YRhP (P213)
functional: r²SCAN
energy above competing phases: 17 meV/atom

ThAgAu2 (Pmmn)
functional: r²SCAN
energy above competing phases: 19 meV/atom
states at Fermi level: 0.57 per eV per atom

Ir₂ZrThSb₂ (Pmn2₁)
functional: r2SCAN+D4
energy above competing phases: 28 meV/atom

ZnCdGeO₄ (I2₁2₁2₁)
functional: r²SCAN
energy above competing phases: 43 meV/atom

TlBiCl6 (C2/m)
functional: vdW-DF3-opt2
energy above competing phases: 20 meV/atom

HfScF₇ (Cmmm)
functional: r²SCAN
energy above competing phases: 35 meV/atom

Ag₃Te₂ (P4/nmm)
functional: r²SCAN
energy above competing phases: 48 meV/atom

TiSiSe (P4/nmm)
functional: r2SCAN+rVV10
energy above competing phases: -14 meV/atom
states at Fermi level: 0.11 per eV per atom

Al₃CuTi (P4/mmm)
functional: r²SCAN
energy above competing phases: 28 meV/atom

CaBiO2Br (I4mm)
functional: r²SCAN
energy above competing phases: 11 meV/atom

Sc₂Na₃O₄F (R-3m)
functional: r²SCAN
energy above competing phases: 1 meV/atom

CuBiS₂ (P3m1)
functional: r²SCAN
energy above competing phases: 26 meV/atom